Simulation summary

| Crystal | Space group | experimental value | Functional | Theoretical energy gap [eV] |
|---|---|---|---|---|
| rhombohedral Sn₃Zn₄K₃Rb₃Se₁₃ | R3m | Sn3Zn4K3Rb3Se13 (trigonal): band gap 2.6 eV (single crystal) | hybrid DFT (HSE06) | 2.3 |